Task: estimate the r²SCAN+rVV10 result for cleavage on the (0001) plane of trigonal HfSe2 (space group P-3m1, no. 164) (1T, interplanar spacing at the cut 3.10 Å, Se outermost on both halves).
Answer: elastic stiffness C′_33 (x′_3 along the plane normal) 36 GPa

Task: estimate the r²SCAN+rVV10 result for the reaction O-Sn(OMe)3* + H2O → O-Sn(OH)(OMe)2* + MeOH (co-reactant's ligand exchange; following O-H* + Sn(OMe)4 → O-Sn(OMe)3* + MeOH; the grafted Sn is bonded to one O and one OH of the surface) on hydroxylated rutile SnO2(110), with 4.7 terminal OH and 4.7 bridging OH per nm² (periodic cell with a 1.29 nm² cross section) (remark: sensitive to the slab's thickness; the starting surface has a lower form).
Answer: TS bond length of the new H-O bond 1.22 Å, TS bond length of the new Sn-O bond 2.15 Å, TS bond length of the scissile O-H bond 1.21 Å, TS bond length of the scissile Sn-O bond 2.41 Å and imaginary wavenumber of the transition state (lower limit) 587 1/cm

Q: What does r2SCAN give for an In atom (bonded to 6 O; 3.74 Å from the defect) at an O vacancy (charge +2; the missing O was bonded to 2 In and 2 Zn; nearest metals Zn at 2.2 Å, In at 2.5 Å, Zn at 2.6 Å, In at 2.7 Å and Zn at 3.6 Å) in amorphous In-Ga-Zn oxide (In:Ga:Zn = 3:1:1) (remark: not checked against measurements; a learned potential made the glass; without the cell's charged background, about 0.2 eV higher per unit of positive charge; with the core hole its sign may differ)?
A: The initial-state indium 1s core-electron binding energy minus its mean value in the film without defects is -0.34 eV and the In 1s binding energy shift in the initial-state approximation, relative to the same atom without the defect is 0.12 eV.

Q: What does DD-RSH-CAM give for tellurium substituting for arsenic in tetragonal ordered AlSb0.5As0.5 (space group P-4m2, no. 115) (ordered alloy)?
A: The Te–Al nearest-neighbour bond length for charge +1 is 2.72 Å and the off-center distance of the Te dopant, charge state +1 is 0.00 Å.

Q: What does r²SCAN+rVV10 give for a Cl atom (in Cl3Hf; bonded to Hf; one of 2 alike) of reacted HfCl4 (split into Cl3Hf (on F and Ga) and Cl (on Ga)) on fluorinated β-Ga2O3(010) with 2.9 terminal F/nm² and 8.7 bridging F/nm² (surface coverage 0.73 nm⁻²) (remark: the surface is metastable, as it has a lower form; other products may be lower)?
A: The d_Cl-Hf is 2.32 Å and the height h above the top non-H atom of the adsorbate-free slab is 2.0 Å.

Q: What does harmonic transition-state theory on r²SCAN+rVV10//rev-vdW-DF2 give for the reaction SiH2I2* → SiH2I* + I* on Si-terminated TaSi2(10-12) precovered with 7.9 CH3 per nm² (1.53 nm² cell) (remark: the same calculation in rev-vdW-DF2 missed its lab check on clean surfaces' barriers; the surface itself rearranges; an adsorbed state may be short-lived; the layer rearranges into a higher form than its reference, and a lower one may exist; the layer has a lower arrangement that the search missed; a lower path, on which other bonds change too, may exist; the barrier may be too low, as DFT didn't follow the whole path)?
A: The 300 °C reverse rate constant per site at unit coverages, log10(k/s⁻¹) is -11.6.

Task: estimate the PBEsol result for a perovskite SrZrO3 supercell of 8 formula units with 1 Zr replaced by W and 1 Sr removed (stress-free P1 cell, most stable ordering found, pseudocubic frame with a ≤ b ≤ c) (remark: not checked against measurements; includes local shifts around the defects).
Answer: avg. Zr polar shift ∥ a 0.016 Å, avg. Zr polar shift ∥ b 0.014 Å and average polar displacement of Zr along c 0.041 Å

Q: What does rev-vdW-DF2 give for the decomposition of Al(CH3)2Cl* to Al(CH3)2* + Cl* over aluminum-terminated RuAl(100) with preadsorbed fluorine (13.0 atoms/nm²) (simulation cell of 1.07 nm² in the surface plane) (remark: this method missed its lab check on clean surfaces' barriers; the surface itself rearranges; the layer rearranges into a higher form than its reference, and a lower one may exist; an adsorbed state may be short-lived)?
A: The activation energy from the adsorbed reactant is 0.42 eV.

Q: What does r2SCAN give for an O atom (bonded to 2 Ga and 2 Zn; to 2 Ga and 1 Zn without the defect; 3.17 Å from the defect) at an O vacancy with one H 3.9 Å away (charge +1; as H on metal; the missing O was bonded to 3 Ga; the metals nearest to the vacant site are Ga at 1.8 Å, Ga at 2.1 Å, Ga at 2.4 Å, Ga at 2.9 Å and Ga at 3.2 Å) in amorphous GaZnO_x (Ga/Zn = 5/1) (remark: not checked against measurements; a learned potential made the glass; without the cell's charged background, about 0.2 eV higher per unit of positive charge; with the core hole its sign may differ)?
A: The initial-state oxygen 1s core-electron binding energy minus its mean value in the film without defects is -0.33 eV and the O 1s binding energy shift in the initial-state approximation, relative to the same atom without the defect is -0.17 eV.

Task: estimate the r²SCAN+rVV10 result for initially unpassivated niobium (110) surface with nitrogen adsorbed to an areal density of 3.3 atoms/nm² (lateral cell area of 0.92 nm²) (remark: from a provisional projection).
Answer: baseline mean ICOHP per surviving Nb–Nb back bond, prior to modification, surface Nb that goes on to bond 1 added N -1.99 eV and back-bond strength as mean ICOHP after modification, intact Nb–Nb bonds of surface Nb bonded to 1 added N -1.75 eV

Task: estimate the harmonic transition-state theory on r²SCAN+rVV10//rev-vdW-DF2 result for the surface reaction SiI2CH2CHCH2_ads → CH2CHCH2_ads + SiI2_ads at the Co/Si-terminated (110) surface of CoSi2 (remark: the same calculation in rev-vdW-DF2 missed its lab check on barriers; an adsorbate has partly split; no saddle, and the path may rise further).
Answer: 300 °C reverse rate constant per site at unit coverages, log10(k/s⁻¹) 5.9

Task: estimate the r²SCAN+rVV10 result for iPrOH adsorbed on α-cristobalite SiO2(101) with 4.9 F per nm² (coverage 0.61 per nm², intact).
Answer: net atoms-in-molecules (Bader) charge on the adsorbate 0.03 e and adsorbate-induced shift of the vacuum level -0.35 eV

Q: What does HSE06-D3(BJ) give for the band of the symmetric C-H stretch of CH3 bonded to Si (3 modes per cell) at the reacting site after the step N-H* + SiMe3(NMe2) → N-SiMe3* + HNMe2 on β-phase Si3N4 (10-10) surface with areal densities of 4.5 NH2/nm² and 4.5 NH/nm² (lateral cell size 1.3 nm²) (remark: such values missed their lab check in r2SCAN+rVV10; the product may have lower forms)?
A: The harmonic vibrational frequency (intensity-weighted average) is 3033 1/cm.

Task: estimate the ωB97M-V/SMD//B3LYP-D4 result for HF2⁻-mediated Si–O bond scission in the SiO2 model cluster Si(OSiH3)F2-OSiH3 in water (2 additional explicit water molecules, 1 M etchant, associative pathway, not the lowest path found) (remark: this method missed its lab check).
Answer: activation free energy at 25 °C (largest rise from the reactants or any earlier minimum) 26.7 kJ mol⁻¹

Q: What does r2SCAN give for Sr-doped polar orthorhombic (Pca2_1) ZrO2 with Sr on 3.12% of cation sites, compensating vacancies on 1.56% and uncompensated vacancies on 1.56% of the O sites (fully relaxed (zero stress), one Zr31SrO62 SQS realization, single ferroelectric domain, Voigt axes 1 ∥ long lattice vector and 3 ∥ P counted from fluorite) (remark: not checked against measurements)?
A: The elastic stiffness coefficient c44 (Voigt notation) is 81 GPa, the elastic stiffness coefficient c55 (Voigt notation) is 75 GPa and the elastic stiffness coefficient c66 (Voigt notation) is 106 GPa.

Task: estimate the r²SCAN+rVV10 result for Se-for-anion substituted P42/nmc Hf0.5Zr0.5O2, 6.25% of the anion sites (σ = 0, single SQS configuration, Hf16Zr16O60Se4) (remark: not checked against measurements; the tetragonal cell is distorted, and is tetragonal only on average).
Answer: minimum pseudocubic lattice parameter 5.148 Å, second-longest pseudocubic lattice parameter 5.187 Å and maximum pseudocubic lattice parameter 5.367 Å